Computed values

clean (0001) face of Al2O3 in the alpha phase, Si atom (in H8NSi3; bonded to 3 H and N; one of 2 alike) of reacted trisilylamine (split into H8NSi3 (on Al and O) and H (on Al)), coverage 0.73 × 10¹⁴ cm⁻² by HSE06 ΔSCF on r2SCAN+rVV10 geometries (remark: its lab check passed, but had no case like this; other products may be lower) => silicon 2p3/2 ionisation energy referred to the adsorbate-free surface's vacuum level after calibration against a single measured line 105.69 eV
magnesium oxide (space group Fm-3m), knocked-on magnesium atom, struck atom bonded to 6 O, 81 eV transferred, single event, 184 atoms per cell, 0 K, initial momentum along [-1 -0.15 0.14], 12° off the direction to a bonded atom, O lying 2.0 Å downrange at a lateral offset of 0.4 Å by r2SCAN molecular dynamics => time to peak potential energy 58.0 fs, displacement of the primary knock-on atom from its lattice site at maximum potential energy 3.18 angstrom, d_min(Mg–Mg) reached in the cell 1.71 angstrom, shortest Mg-O interatomic distance in the supercell during the trajectory 1.05 angstrom, d_min(O–O) reached in the cell 1.52 angstrom
interstitial O in a TaN(001)/a-HfO2/TaN(001) stack, at a depth of 3.3 Å into the electrode from interface 1, 8.0×10¹³ cm⁻² by DFT (PBEsol) (remark: one site in one model) => QTAIM atomic charge of O -1.23 e
amorphous oxide of In and Zn in the atomic ratio 1:2, In atom (bonded to 5 O; to 6 O without the defect; 3.66 Å from the defect) at an O vacancy holding two H (charge +2; as one H on metal and a hydroxyl; the missing O was bonded to 2 In and 2 Zn; nearest metals Zn at 1.9 Å, In at 2.0 Å, In at 2.3 Å, Zn at 3.0 Å and Zn at 3.5 Å) by LAK on r2SCAN geometries (remark: such values missed their lab check, which had only other elements; a learned potential made the glass) => ¹¹⁵In nuclear quadrupole coupling constant (C_Q) 351 MHz
bare TiN(100) vs. amorphous SiO2 (4.1 OH nm⁻²), initial uptake of RuO4 after the inhibitor thiophene (100 Pa; a full layer wherever it stays), 10 Pa precursor partial pressure by transition-state theory on rev-vdW-DF2//r2SCAN+rVV10 (no better than guessing on published processes) (remark: this method missed its lab check on sticking probabilities; first steps on ideal surfaces, not a film's selectivity; one patch of a glass that a learned potential made; the limits are for a further step that takes 1 s or no time; the slab has a lower form; this approach missed its lab check on selectivity) => lower limit of log10 of the uptake rate on TiN(100) over that on SiO2 at 150 °C 12.2, lower limit of log10 of the uptake rate on TiN(100) over that on SiO2 at 250 °C 10.7, lower limit of log10 of the uptake rate on TiN(100) over that on SiO2 at 350 °C 9.6, upper limit of the common logarithm of the ratio of the uptake rate on the (100) surface of TiN to that on SiO2 at 150 °C 24.7, upper limit of the common logarithm of the ratio of the uptake rate on the (100) surface of TiN to that on SiO2 at 250 °C 23.1, upper limit of the common logarithm of the ratio of the uptake rate on the (100) surface of TiN to that on SiO2 at 350 °C 21.9
4H-silicon carbide, O–O defect pair (O_i–O_C), ground-state structure at each charge state q by r2SCAN meta-GGA (remark: its two charges lie on unlike sites or axes; one charge would lose its carrier to a band; not checked against measurements) => ε(0/2+) − E_v -0.03 eV, pressure coefficient of the (+2/0) charge transition level with respect to the valence band edge 3 meV/GPa, d(E_C − E_T)/dp, +2/0 level -1 meV/GPa
H interstitial near the Si(001) interface with HfO2, 7.9 Å into the Si from interface 2, the lower (001) face of Si against HfO2, bonded to 2 Si at charge +1, bonded to 1 Si at charge -1 by HISS (remark: one site in one model; a metastable level in HSE06; the same calculation in HSE06 missed its lab check) => E_t − E_v (0/-1), Si 1.02 eV
pristine Cu(111), reaction HfCp(NMe2)3 → C11H22HfN3* + H* (by C-H scission; HfCp(NMe2)3 = (cyclopentadienyl)tris(dimethylamido)hafnium) at a full inhibitor layer of aniline (bound by aniline → C6H6N* + ½ H2; 5.4 per nm²), less one molecule per cell,, A = 1.48 nm², P = 10 Pa by transition-state theory on optB88-vdW//r2SCAN+rVV10 (remark: not checked against measurements; a product has no bond to the surface, and might desorb; an unconfirmed saddle; with estimated vibrations) => log10(k_−1/s⁻¹) for the reverse step at 250 °C -3.0
reaction Ru(acac)2(CO)2* → Ru(acac)(CO)2* + acac* on Ru/Si-terminated CsCl-type RuSi(110), acac: acetylacetonate by RPBE//rev-vdW-DF2 (remark: DFT didn't follow the whole path) => transition-state energy referenced to the vapor-phase reactant 2.72 eV
gas-phase reaction Al(N(CH3)2)2(EtCp) → Al(cyclo[C(CHCH3)CHCHCHCH])(N(CH3)2) + HN(CH3)2 by optB88-vdW//PBE0-D3(BJ) (remark: the same calculation in ωB97M-V missed its lab check on main-group barriers; the saddle lies below the separated products) => activation enthalpy at 298 K (one step) 129.3 kJ/mol
IGZO (space group P2/m), Re-for-Ga substitution (Re_Ga), no cation disorder, net spin moment per supercell 2 μB in charge state +2 and 3 μB in charge state +1 by HISS (remark: such values missed their lab check) => vertical absorption energy for exciting an electron from the defect at charge +1 to the conduction band 2.40 eV, vertical luminescence energy for valence-band hole capture, initial defect charge +1 1.65 eV
TiF2 adsorbed on the Si-terminated C54-TiSi2(111) surface precovered with 8.8 Si atoms/nm², in-plane cell area 1.36 nm² by RPBE//rev-vdW-DF2 (remark: the same calculation in rev-vdW-DF2 missed its lab check on clean surfaces) => energy of formation from Ti(s), HF(g) and H2(g) -3.40 eV, ΔΔE_ads vs. clean surface (positive = weaker binding) -0.16 eV
nitrogen substituting for oxygen in amorphous Ga2O3, in place of an O atom that had three Ga nearest neighbors at 1.82, 1.84 and 1.89 Å by DD-PBE0 (remark: a learned potential made the glass; not checked against measurements, and a related check on crystals missed; one site in one model) => E_c − ε(-/+) 1.75 eV, ε(-/+) − E_v 2.99 eV
the aqueous cleavage of the Si-O bond of SiF3-OSi(OH)3 (a cluster model of SiO2) by NH2OH (by its O), 3 further explicit waters, etchant at 1 mol/L, associative path by ωB97M-V/SMD//B3LYP-D4 (remark: this method missed its lab check; a lower path may exist) => gas-phase electronic contribution to ΔG‡ at 25 °C 77.3 kJ/mol, continuum solvation component of the Gibbs free energy barrier at 25 °C -31.1 kJ/mol, ΔZPE‡ at 25 °C -8.2 kJ/mol, thermal enthalpy term in the activation free energy at 25 °C -3.3 kJ/mol, −TΔS contribution to ΔG‡ at 25 °C 7.8 kJ/mol
gaseous Zr(NCO)3, name: tris(isocyanato)zirconium by ωB97M-V//ωB97X-D3(BJ) (remark: not checked against measurements; a ground state's spin is unsure) => AEA 1.52 eV
dimerized Si0.5Ge0.5(100) (2×1) with one H at each end of every dimer, after O adsorption at an areal density of 0.8 atoms per nm², removal of one surface atom as GeO(g), surface area of 1.23 nm² per cell by rev-vdW-DF2//r2SCAN+rVV10 (remark: not checked against measurements; a rebuilt layer, which a real surface needn't reach; an upper bound; one random arrangement of the alloy) => minimum removal energy over the sites sampled, any ligands coming from the surface 3.85 eV
non-crystalline In–Ga–Zn oxide with [In]:[Ga]:[Zn] = 2:1:1, O atom (bonded to 2 In and 1 Ga at 1.83 to 2.21 Å), non-defective cell, melt-quench realization 5 by HSE06 on r2SCAN geometries (remark: such values missed their lab check; a learned potential made the glass) => ¹⁷O quadrupole coupling constant (C_Q) 5.29 MHz
Ge–Ge bond cleavage by water in the Ge cluster model Ge(GeH3)F2-GeH3 in the aqueous phase, 3 additional explicit water molecules, pure water, direct pathway without an adduct by PBE0-D3(BJ)/SMD//B3LYP-D4 (remark: this method missed its lab check; the change with temperature is unreliable; ωB97M-V's barriers for Ge and SiGe are far above those from measured etch rates) => log10 of the per-bond transition state theory rate in s⁻¹ at 80 °C in pure H2O -9.3, log10 of the per-bond transition state theory rate in s⁻¹ at 160 °C in pure H2O -6.7
SiI2 on Si-terminated Mo5Si3(110) by rev-vdW-DF2 => ΔE_ZPE upon adsorption 0.04 eV, sum of net atomic Bader charges over the adsorbate -0.28 e, Δφ on adsorption at 1.01 nm² per adsorbate 0.41 eV, largest harmonic frequency of the adsorbed species 391 cm-1
clean TiN (100) facet, reaction Ru(chd)(CO)3 → C9H7O3Ru* + H* (by C-H scission, on the surface's metal atoms; Ru(chd)(CO)3 = tricarbonyl(1,3-cyclohexadiene)ruthenium) at a full inhibitor layer of pyridine (bound by pyridine → C5H4N* + ½ H2; 4.5 per nm²), A = 1.78 nm², P = 10 Pa by transition-state theory on optB88-vdW//r2SCAN+rVV10 (remark: not checked against measurements; from a constrained structure, not a true saddle; its electronic state is in doubt; the final products' energy is unknown; with estimated vibrations) => log10 of the net rate per site in s⁻¹ at 150 °C, ignoring competing reactions -36.1, log10 of the net rate per site in s⁻¹ at 250 °C, ignoring competing reactions -29.6, log10 of the net rate per site in s⁻¹ at 350 °C, ignoring competing reactions -25.1
carbon (space group Fd-3m), Ca substitutional (Ca_C), net charge -1, 1 unpaired e⁻, 1E20 defects/cc, free-carrier scattering omitted by HSE06 (partly with r2SCAN force constants) + T-matrix and Boltzmann transport (remark: the same calculation in r2SCAN missed its lab check on dopants that give free carriers; leaves out scattering by the defect's spin or reorientation; from a small supercell, whose images affect the defect strongly) => phonon thermal conductivity at 200 K 763 W/m-K, phonon thermal conductivity at 400 K 455 W/m-K, phonon thermal conductivity at 600 K 408 W/m-K
OH-terminated SiO2(101) (α-cristobalite, single silanols, 4.9 OH nm⁻²), etch step (*O)3Si(NH2) + HCl(g) → (*O)3SiCl + NH3(g) (HCl replacing NH2), simulation cell of 1.63 nm² by rev-vdW-DF2//r2SCAN+rVV10 (remark: r2SCAN+rVV10 missed its lab check on barriers; a higher saddle may lie on the way; the saddle covers only a later part of the step; the saddle covers only part of the step) => reverse barrier from the adsorbed products 0.34 eV
second intermediate in Ge–O bond cleavage of GeCl(OH)2-OGeH3 (GeO2 cluster model) by HCl in water, 3 further explicit waters, etchant at 1 mol/L, its parts already together, associative path; at this point: adduct by ωB97M-V/SMD//B3LYP-D4 => Ge-O WBO (bond to leaving group) 0.45, partial charge on the central Ge from IAO population analysis 1.45 e, IAO atomic charge on the departing O atom -0.78 e
In-doped polar orthorhombic HfO2 (Pca2₁) with In on 12.5% of cation sites and charge-compensating vacancies on 3.12% of O sites, zero external stress, random alloy modelled by one Hf28In4O62 SQS by HSE06 on r2SCAN+rVV10 geometries (remark: not checked against measurements) => computed bandgap energy (counting any defect levels) 4.96 eV
surface reaction H2* + O* → OH* + H* on the Mo(111) surface by RPBE//rev-vdW-DF2 => barrier height from the separately adsorbed reactants 0.29 eV
amorphous SiBCN with 8 at.% H (Si28B24N54C8H10 model), reaction B-C + H2 → B-H + H-C of one molecule with one B-C bond, at one 1.42 Å bond picked for a low product, with the attacked B bonded to 1 N and 1 C, and the leaving C to 1 B and 2 Si at angles of 117° and 125° to the bond by r2SCAN on r2SCAN+rVV10 geometries (remark: not checked against measurements; the glass is a bond-switching model; this glass's gap and easiest reactions may be those of defects) => energy of the molecular precursor state relative to the gas-phase molecule plus the empty glass -0.08 eV
Se-substitutional Ti in freestanding ML 1T-PtSe2 by rev-vdW-DF2 (remark: depends on the cell's size; the same atoms are lower as another defect; not checked against measurements) => formation energy when neutral (from hcp Ti and solid Se) 0.70 eV
Cu2O(100) with a bridging OH density of 5.6 nm⁻², as a model of the native oxide on Cu, reaction O-H* + Hf(NO3)4 → O-Hf(NO3)3* + HNO3, A = 1.43 nm² per cell by rev-vdW-DF2//r2SCAN+rVV10 (remark: r2SCAN+rVV10 missed its lab check on barriers) => E_a from the adsorbed state 0.46 eV, ΔE_TS (vs. separated reactants) -0.97 eV
reaction I2* → 2 I* on Al-terminated γ-TiAl(110) by rev-vdW-DF2 (remark: this method missed its lab check; the saddle is mainly another motion than the bond's breaking) => E_TS − E_IS, with the adsorbed reactant as initial state 0.13 eV, transition-state energy referenced to the vapor-phase reactant -1.15 eV
iridium (space group Fm-3m), stretched equally in all directions within (100), thickness unconstrained by RPBE => average in-plane true stress at 0.8% biaxial strain 4.65 GPa, average in-plane true stress at 2% biaxial strain 11.0 GPa, average in-plane true stress at 4% biaxial strain 19.7 GPa, average in-plane true stress at 6% biaxial strain 26.3 GPa
aqueous conversion of [Ru(C2H7NO)2(H2O)2]³⁺ (octahedral, doublet, ligand bound by 2 alcohol OH and 2 amine N, protonated at coordinated alcohol O ×2) to [Ru(C2H7NO)2(H2O)4]³⁺ (octahedral, doublet, ligand bound by 2 amine N, protonated at alcohol O ×2), balanced by liquid water; ligand, in any protonation state: ethanolamine by ωB97M-V/SMD//B3LYP-D4 with 12 explicit outer waters and a learned potential's vibrations (remark: not checked against measurements; unsure by about 10 kJ/mol; a structure keeps a stray imaginary mode) => standard Gibbs energy difference (products − reactants) at 25 °C 38.0 kJ/mol
gas-phase reaction Si(CH3)3(NHSi(CH3)3) + Si(O)(OSiH3)3 → Si(CH2)(CH3)2(NHSi(CH3)3) + Si(OH)(OSiH3)3, second reactant: a molecular model of a non-bridging oxygen, which is an Si-O radical; surface modeled: silica by r2SCAN-D4//ωB97X-D3(BJ) (remark: not checked against measurements) => enthalpy of activation at 298 K (doublet pathway, from separated reactants) -44.8 kJ/mol